Computed values

compound, space group, case, theory, remark, result
Zr, P63/mmc, "cleavage on the (10-11) plane, cut between atomic planes 2.06 Å apart", r2SCAN meta-GGA, r2SCAN probably overstates the clean faces' magnetism, largest local moment μ_max for a cleavage gap opened by 0.6 Å without relaxation 0.15 μ_B; largest local moment μ_max for a cleavage gap opened by 0.8 Å without relaxation 0.20 μ_B; largest local moment μ_max for a cleavage gap opened by 0.99 Å without relaxation 0.20 μ_B; largest local moment μ_max for a cleavage gap opened by 1.05 Å without relaxation 0.20 μ_B; largest local moment μ_max for a cleavage gap opened by 3.6 Å without relaxation 0.13 μ_B; maximum atomic moment m_max in the large-separation limit of rigid cleavage 0.23 μ_B
molybdenum, #229, "brittle cleavage along a (100) sheet of Ti solutes occupying Mo lattice sites, Ti areal density 2.52 nm⁻², i.e. 1 per 4 in-plane primitive cells, uncharged cell, interlayer spacing 1.58 Å at the cut", r2SCAN meta-GGA, r2SCAN probably overstates the clean faces' magnetism, largest local moment μ_max for a cleavage gap opened by 2.2 Å without relaxation 0.93 μ_B; maximum atomic moment m_max in the large-separation limit of rigid cleavage 1.16 μ_B
ScAl, Pm-3m, "free-standing 0.24 nm thick (110) film, 1 atomic layer", r2SCAN meta-GGA, "the relaxation wasn't fully converged; magnetic here, unlike the bulk, perhaps spuriously", largest local magnetic moment on any atom 0.24 μ_B; minimum local magnetic moment (negative if antiparallel to the largest) 0.01 μ_B; sum of local magnetic moments per 2-atom cell 0.25 μ_B
tantalum nitride, #225, "free-standing (110) slab, 0.78 nm thick,, number of atomic layers N = 5", r2SCAN meta-GGA, "magnetic here, unlike the bulk, perhaps spuriously", largest local magnetic moment on any atom 0.28 μ_B; minimum local magnetic moment (negative if antiparallel to the largest) -0.02 μ_B; sum of local magnetic moments per 10-atom cell 0.57 μ_B
cobalt aluminide, #221, "freestanding 2.11-nm-diameter nanowire oriented along the [100] direction, 88-atom Al₄₄Co₄₄ repeat unit", DFT (PBEsol), another spin state competes, largest local magnetic moment on any atom 1.41 μ_B; minimum local magnetic moment (negative if antiparallel to the largest) -0.04 μ_B; sum of local magnetic moments per 88-atom cell 9.74 μ_B
MoP, P-6m2, "free-standing 1.13 nm thick (11-20) film, 7 atomic layers, with 5.6 H atoms/nm² adsorbed in an ordered layer on the top face", RPBE on rescaled r2SCAN geometries, functionals differ widely on its moments, largest local magnetic moment on any atom 0.36 μ_B; minimum local magnetic moment (negative if antiparallel to the largest) -0.01 μ_B; sum of local magnetic moments per 15-atom cell 0.74 μ_B
indium phosphide, #216, "decohesion between adjacent (111) planes, complementary In- and P-terminated surfaces, initial interplanar distance 2.56 Å at the cleavage plane", r2SCAN meta-GGA, may depend on the slab's thickness, maximum atomic moment m_max in the large-separation limit of rigid cleavage 0.21 μ_B
nickel, #225, "freestanding 0.56-nm-diameter nanowire oriented along the [111] direction, 14 atoms in one repeat length", RPBE on rescaled PBEsol geometries, a lower magnetic state may have been missed, largest local magnetic moment on any atom 0.84 μ_B; minimum local magnetic moment (negative if antiparallel to the largest) 0.71 μ_B; sum of local magnetic moments per 14-atom cell 11.04 μ_B
hafnium disilicide, #63, "freestanding 0.41-nm-diameter nanowire oriented along the [001] direction, 3-atom HfSi₂ repeat unit", RPBE on rescaled r2SCAN geometries, functionals differ widely on its moments; another spin state competes, largest local magnetic moment on any atom 0.25 μ_B; minimum local magnetic moment (negative if antiparallel to the largest) 0.00 μ_B; sum of local magnetic moments per 3-atom cell 0.27 μ_B
magnesium aluminate, #227, "decohesion between adjacent (111) planes, spinel structure, cut between atomic planes 0.58 Å apart, Mg outermost on one side and Al on the other", r2SCAN meta-GGA, -, largest local moment μ_max for a cleavage gap opened by 1.9 Å without relaxation 0.26 μ_B; largest local moment μ_max for a cleavage gap opened by 2.6 Å without relaxation 0.32 μ_B; largest local moment μ_max for a cleavage gap opened by 3.6 Å without relaxation 0.37 μ_B
tantalum disilicide, #180, "freestanding 1.18-nm-diameter nanowire oriented along the [21̄1̄0] direction, 36-atom Ta₁₂Si₂₄ repeat unit", PBEsol on rescaled r2SCAN geometries, partly reconstructed from the ideal cut, largest local magnetic moment on any atom 0.11 μ_B; minimum local magnetic moment (negative if antiparallel to the largest) -0.01 μ_B; sum of local magnetic moments per 36-atom cell 0.24 μ_B
silicon carbide, #186, "decohesion between adjacent (101̄0) planes, 6H polytype, a cut that shares one atomic plane's atoms between the two sides, with Si and C outermost on both sides", r2SCAN meta-GGA, "this cut was chosen for its relaxed work, and a flat one may break fewer bonds", largest local moment μ_max for a cleavage gap opened by 1.4 Å without relaxation 0.27 μ_B; largest local moment μ_max for a cleavage gap opened by 1.9 Å without relaxation 0.40 μ_B; largest local moment μ_max for a cleavage gap opened by 2.6 Å without relaxation 0.43 μ_B; largest local moment μ_max for a cleavage gap opened by 3.6 Å without relaxation 0.44 μ_B